With GGA-PBEsol, we obtain for F diffusion along the Σ7 (21-30)[0001] symmetric tilt grain boundary in hcp Ru (remark: the same calculation in r2SCAN missed its lab check) a segregation energy from its most stable site in bulk Ru (negative if bound) of -2.23 eV.